Calculated properties

Q: What does DFT (r2SCAN) give for a (110) slab of ordered Ba0.2Ca0.8Te in No. 12 (slab thickness = 8.6 Å)?
A: The surface energy σ is 0.70 J/m2.

Task: estimate the r2SCAN+SOC result for TiPdGe in No. 189 (remark: doubtful: the average over energy may be far from the value at the Fermi level itself, and can even change the other way).
Answer: density of electronic states g(E) within roughly 0.4 eV on either side of the Fermi level 0.579 states/eV per atom

Q: What does HSE06+D3 give for a nanosheet of AlOCl in No. 29 (number of layers: 2)?
A: The cleaving energy is 0.12 J/m2.

Q: What does SOGGA give for a (010) slab of In5Se in No. 8 (slab thickness = 5.8 Å) (remark: doubtful)?
A: The density of electronic states g(E) within roughly 0.2 eV on either side of the Fermi level is 0.358 states/eV per atom.

Q: What does SevenNet-0 (machine-learned potential) give for LaNi2Pt2Ga6 in No. 38?
A: The mean atomic volume is 16.6 Å^3/atom.

Q: What does mBEEF give for the point defect Mn_Ni in Ti2NiB2 in No. 127 (substituted fraction x = 1/8)?
A: The density of electronic states g(E) within roughly 0.4 eV on either side of the Fermi level is 0.568 states/eV per atom.

Q: What does hybrid DFT (HSE06) give for the point defect B_C (next to 3 Mo and 3 Ti) in Ti5Mo3C2N2 in No. 5 (substituted fraction x = 1/6)?
A: The substitutional energy is 0.59 eV.

Q: What does hybrid DFT (HSE06) give for the point defect Ni_i⁰ in TiMoNi4Si9 in No. 8 (45-atom supercell, elemental reference states) (remark: doubtful: it includes the strain energy of another functional's geometry)?
A: The E_form is -0.71 eV.

Task: estimate the r2SCAN+rVV10 result for the point defect Pt_Cu (site 2 of 2) in MgCu2Zn10 in No. 2 (substituted fraction x = 1/4).
Answer: density of electronic states g(E) within roughly 0.4 eV on either side of the Fermi level 0.260 states/eV per atom

Task: estimate the DFT (PBEsol) result for a (010) slab of TlHClBr in No. 8 (slab thickness = 15.0 Å).
Answer: surface energy σ 0.07 J/m2

Q: What does DFT (r2SCAN) give for Hf substituting for Cu in MgCu2SiS4 in Pmn21 (1 in 8) (remark: doubtful: differences from other cells or methods may come from unequal k-meshes, smearings or other settings)?
A: The largest single-site spin moment (m_max) is 0.328 μB.

Task: estimate the hybrid DFT (HSE06) result for the point defect Fe_Mn (6-fold site) in Cr3Mn3Te8 in No. 166 (substituted fraction x = 1/6).
Answer: net spin magnetisation per cell 45 μB and largest single-site spin moment (m_max) 4.533 μB